{"compound": "GaAuTeS", "space_group": "No. 9", "system": "temperature: 600, carriers: electrons, doping: 19", "method": "r2SCAN", "thermoelectric power factor (PF) anisotropy ratio, best/worst axis, with electron doping optimised for the best axis (AMSET, T = 600 K)": 2.9, "ZT at optimal n-type doping (T = 600 K, assumed κL)": 0.58, "deformation potential Ξ of the conduction band [eV]": 1.1, "ε∞ (AMSET input)": 8.6}
{"compound": "Zn₂CaAs₂", "space_group": "No. 164", "system": "temperature: 600, carriers: electrons, doping: 19", "method": "r2SCAN", "thermoelectric power factor (PF) anisotropy ratio, best/worst axis, with electron doping optimised for the best axis (AMSET, T = 600 K)": 5.4, "ZT at optimal n-type doping (T = 600 K, assumed κL)": 0.63, "deformation potential Ξ of the conduction band [eV]": 6.8, "ε∞ (AMSET input)": 10.8, "AMSET input static dielectric constant ε0": 18.9, "effective PO phonon energy ħω_PO [meV]": 30}
{"compound": "Al₂SiTe", "space_group": "No. 122", "system": "temperature: 600, carriers: electrons, doping: 19", "method": "r2SCAN", "thermoelectric power factor (PF) anisotropy ratio, best/worst axis, with electron doping optimised for the best axis (AMSET, T = 600 K)": 2.1, "ZT at optimal n-type doping (T = 600 K, assumed κL)": 0.97, "deformation potential Ξ of the conduction band [eV]": 2.3, "ε∞ (AMSET input)": 9.7, "AMSET input static dielectric constant ε0": 12.0, "effective PO phonon energy ħω_PO [meV]": 37}
{"compound": "Ag3TaS4", "space_group": "P-43m", "system": "temperature: 600, carriers: electrons, doping: 19", "method": "r2SCAN", "thermoelectric power factor (PF) anisotropy ratio, best/worst axis, with electron doping optimised for the best axis (AMSET, T = 600 K)": 1.0, "ZT at optimal n-type doping (T = 600 K, assumed κL)": 0.27, "deformation potential Ξ of the conduction band [eV]": 2.8, "ε∞ (AMSET input)": 4.4, "AMSET input static dielectric constant ε0": 4.8, "effective PO phonon energy ħω_PO [meV]": 36}
{"compound": "CaIr2P2", "space_group": "P3221", "system": "temperature: 600, carriers: electrons, doping: 19", "method": "r2SCAN", "thermoelectric power factor (PF) anisotropy ratio, best/worst axis, with electron doping optimised for the best axis (AMSET, T = 600 K)": 1.7, "ZT at optimal n-type doping (T = 600 K, assumed κL)": 1.68, "deformation potential Ξ of the conduction band [eV]": 2.0, "ε∞ (AMSET input)": 28.3}
{"compound": "K2ZnTe2", "space_group": "Ibam", "system": "temperature: 600, carriers: electrons, doping: 19", "method": "r2SCAN", "thermoelectric power factor (PF) anisotropy ratio, best/worst axis, with electron doping optimised for the best axis (AMSET, T = 600 K)": 14.7, "ZT at optimal n-type doping (T = 600 K, assumed κL)": 0.13, "deformation potential Ξ of the conduction band [eV]": 1.2, "ε∞ (AMSET input)": 4.5, "AMSET input static dielectric constant ε0": 8.3, "effective PO phonon energy ħω_PO [meV]": 19}
{"compound": "ZnIn2SnP4", "space_group": "I-4", "system": "temperature: 600, carriers: electrons, doping: 19", "method": "r2SCAN", "thermoelectric power factor (PF) anisotropy ratio, best/worst axis, with electron doping optimised for the best axis (AMSET, T = 600 K)": 1.3, "ZT at optimal n-type doping (T = 600 K, assumed κL)": 0.46, "deformation potential Ξ of the conduction band [eV]": 6.2, "ε∞ (AMSET input)": 10.1}